Simulation summary

InP (P63mc), with the lattice vectors of InAs | PBEsol | average nearest-neighbour interatomic distance 2.634 angstrom | average nearest-neighbor distance at the 4-coordinate P site 2.637 angstrom